First-principles data

Within HSE06 hybrid DFT, the (10-10) surface of Y3PtZn3Si2 (P-62m) (17.6 Å film) is found to have a work function of 3.0 eV.
Within DFT (PBEsol), a copper dopant on a tungsten site in ReO3-type WO3 (12.5% Cu doping) (remark: doubtful: the moment doesn't fit the electron count, so bands are partly filled on this k-mesh) is found to have a theoretical gap between filled and empty levels of 0.000 eV.
Within r2SCAN+SOC, a neutral W-on-Nb antisite (site 1 of 5) in Nb14WZn (P4/mmm) (32-atom cell) is found to have a density of states within about 0.4 eV of the Fermi level of 1.017 states/eV per atom.
Ga substituting for Cd in Cd2ZnO3 (Imm2) (1 in 10) was studied in r2SCAN+SOC, where its substitution energy equals -2.1 eV.